According to r2SCAN+rVV10, C7H8N2O2 (Cc) has a mean Bader basin volume (C) of 9.6 Å³, a mean Bader basin volume (H) of 5.3 Å³, a mean Bader basin volume (O) of 16.2 Å³ and a mean Bader basin volume (N) of 11.4 Å³.
According to r²SCAN, Li14 N6 O3 P2 (P3̄, No. 147) has a mean Bader basin volume (Li) of 3.0 Å³, a mean Bader basin volume (P) of 3.8 Å³, a mean Bader basin volume (O) of 17.3 Å³ and a mean Bader basin volume (N) of 19.5 Å³.
According to r²SCAN, Fe1 Mo4 Zr9 (P6₃/mmc, No. 194) has a mean Bader basin volume (Zr) of 18.7 Å³, a mean Bader basin volume (Mo) of 22.8 Å³ and a mean Bader basin volume (Fe) of 22.9 Å³.
According to r²SCAN, Al6 La1 Y1 (R3m, No. 160) has a mean Bader basin volume (La) of 22.9 Å³, a mean Bader basin volume (Y) of 16.8 Å³ and a mean Bader basin volume (Al) of 21.1 Å³.